{"formula": "NiSi(010) (clean surface, Pnma indexing, b = shortest axis)", "case": "surface Si atom (bonded to 4 Ni and Si, and to N of the adsorbate; level with the adsorbate-free surface's top heavy atom) beside intact adsorbed Co(CO)3(NO), coverage 0.89 per nm²", "xc": "r²SCAN+rVV10", "remark": "the thin slab distorts; the surface is metastable, as it has a lower form; partly dissociated, with a bond stretched by over 18%; a bond of the surface opens", "minimum Si–Ni bond length [Å]": 2.26, "distance from Si to its farthest bonded Ni neighbor [Å]": 2.37, "silicon–silicon bond length [Å]": 2.54, "Si–N bond length to the adsorbate [Å]": 1.83}